Computed values

- tetragonal Sr₂AlWO₆ (space group I4/mmm, tetragonal): r²SCAN+U electrons per atom (filled shells, Al 3p) 0.7, band centre from the valence band top (filled shells, Al 3p) -6.32 eV, electrons per atom (filled shells, W 5d) 3.3, band centre from the valence band top (filled shells, W 5d) -5.63 eV, electrons per atom (filled shells, O 2p) 5.1, band centre from the valence band top (filled shells, O 2p) -4.52 eV
- rhombohedral CaLa₂Ni₉ (space group R3m, rhombohedral): DFT (r2SCAN) magnetisation 0.12 T, spin polarisation at Fermi level -36 %
- monoclinic BaZnNiF₇ (space group P2₁/c, monoclinic): r²SCAN+U shifted to the HSE06 gap refractive index at 589 nm (along b) 1.63, refractive index at 589 nm (at 6° from a) 1.67, refractive index at 589 nm (nearly perpendicular to the ab plane) 1.79
- Mg2HfTi (space group R3m): DFT (r2SCAN) interband ε2 (0.5 eV) 35, interband ε2 (0.75 eV) 65, interband ε2 (1 eV) 51, interband ε2 (1.25 eV) 61, interband ε2 (1.5 eV) 49, interband ε2 (2 eV) 32
- ScGaTe2 (space group R-3m): r²SCAN+rVV10 plasma frequency 1.25 eV, rms Fermi velocity 3.48 ×10⁵ m/s, resistivity times mean free path 145 ×10⁻¹⁶ Ω m², lowest plasma frequency 1.05 eV, highest plasma frequency 1.34 eV, resistivity times mean free path along best axis 118 ×10⁻¹⁶ Ω m²
- tetragonal TaAgAu₄ (space group P4/mmm, tetragonal): DFT (r2SCAN) unscreened plasma energy of free electrons 6.01 eV, least unscreened plasma energy over polarisations 4.69 eV, lowest plasmon 11.17 eV, plasmonic quality −ε1/ε2 at 633 nm 1.0, sunlight absorbed by an opaque piece 31 %, daylight through a 10 nm film 35 %
- tetragonal FeNiAu₂ (space group P4mm, tetragonal): DFT (r2SCAN) sizes of spin moments (with spin-orbit coupling, Fe) 3.19 μB, sizes of spin moments (with spin-orbit coupling, Ni) 0.75 μB, net spin moment (with spin-orbit coupling) 3.87 μB per formula unit
- monoclinic CaMn₂PuO₆ (space group Cm, monoclinic): r²SCAN+U site moments (Mn) 3.30 μB, site moments (Pu) 4.05 μB
- rhombohedral Y₆NpO₁₂ (space group R3̄, rhombohedral): r²SCAN shifted to the HSE06 gap refractive index at long wavelengths 1.97, electronic permittivity 3.88, refractive index at 589 nm 2.01, birefringence at long wavelengths 0.052, birefringence at 589 nm 0.056, Abbe number 36
- Pd2SnSb (space group P-6m2): DFT (r2SCAN) field gradient Vzz (Pd) -6.57 ×10²¹ V/m², field gradient's asymmetry (Pd) 0.00, quadrupole coupling size (Pd) 105 MHz, highest NQR line (Pd) 31.5 MHz, field gradient Vzz (Sn) 6.99 ×10²¹ V/m², field gradient's asymmetry (Sn) 0.00
- orthorhombic Sr₃Mg₆In₅ (space group Immm, orthorhombic): DFT (r2SCAN) reflectance (450 nm) 65 %, reflectance (550 nm) 67 %, reflectance (633 nm) 67 %, reflectance (650 nm) 67 %
- Cs2SnSb2S6 (space group P-3): r²SCAN+rVV10 energy above hull 0.0 meV/atom, cohesive energy 3.45 eV/atom, density 4.12 g/cm³, formation energy with spin-orbit coupling -0.804 eV/atom
- CrVMo2O6 (space group R3): r²SCAN+U elastic constant (C15) 0.6 GPa
- orthorhombic Y₃NiAl₂ (space group Pnma, orthorhombic): DFT (r2SCAN) volume 23.7 Å³/atom
- CsMoF5 (space group C2/c): r²SCAN+U electron mass (along a) 13 m_e, electron mass (along b) 14 m_e
- tetragonal LaOs₄B₄ (space group P4₂/n, tetragonal): DFT (r2SCAN) plasma frequency 2.16 eV, rms Fermi velocity 1.80 ×10⁵ m/s, resistivity times mean free path 20.7 ×10⁻¹⁶ Ω m², lowest plasma frequency 2.00 eV, highest plasma frequency 2.45 eV, resistivity times mean free path along best axis 16.2 ×10⁻¹⁶ Ω m²
- tetragonal IrCu (space group P4/nmm, tetragonal): hybrid DFT (HSE06) calculated band gap 0.00 eV
- Lu2Nb2O7 (space group Fd-3m): DFT (r2SCAN) plasma frequency 0.37 eV, rms Fermi velocity 1.48 ×10⁵ m/s, resistivity times mean free path 575 ×10⁻¹⁶ Ω m²
- rhombohedral Sc₄Co₂PtZn (space group R3̄m, rhombohedral): DFT (r2SCAN) largest spin moment within a sphere 1.50 μB
- tetragonal MgPd₄In₃ (space group I4/mmm, tetragonal): DFT (r2SCAN) (remark: metallic, and in good metals electrons carry most of the heat) bulk over shear modulus 3.39, longitudinal sound speed 4.28 km/s, transverse sound speed 1.97 km/s, mean sound speed 2.22 km/s, Debye temperature 257 K, minimum lattice thermal conductivity 0.69 W/(m K)
- orthorhombic Mg₃Au₂Zn₃ (space group Cmcm, orthorhombic): DFT (r2SCAN) mean Bader charge (Mg) 1.56 e, mean Bader charge (Au) -1.73 e, mean Bader charge (Zn) -0.41 e
- tetragonal CoRuGa₂ (space group P4/mmm, tetragonal): DFT (r2SCAN) electrons per atom (filled shells, Co 3d) 8.0, band centre from the Fermi level (filled shells, Co 3d) -1.72 eV, electrons per atom (filled shells, Ru 4d) 7.5, band centre from the Fermi level (filled shells, Ru 4d) -2.19 eV, electrons per atom (filled shells, Ga 4s) 1.0, band centre from the Fermi level (filled shells, Ga 4s) -7.62 eV
- triclinic Na₂Mg(SeO₄)₂·2H₂O (space group P1̄, triclinic): hybrid DFT (HSE06) calculated band gap 5.91 eV
- Li3Tl3HgBr8 (space group R-3m): r²SCAN+SOC valence spin splitting 0.00 meV, valence spin splitting coefficient α 0.00 eV Å, conduction spin splitting 0.00 meV, conduction spin splitting coefficient α 0.00 eV Å